L12 Al3Sc [Pm-3m] by optB88-vdW => relaxed volume difference with respect to the rev-vdW-DF2 value 0.6 %
2H graphite (C) by optB88-vdW => relaxed volume difference with respect to the rev-vdW-DF2 value 0.6 %
RhSi [Pnma] by optB88-vdW => relaxed volume difference with respect to the rev-vdW-DF2 value 1.7 %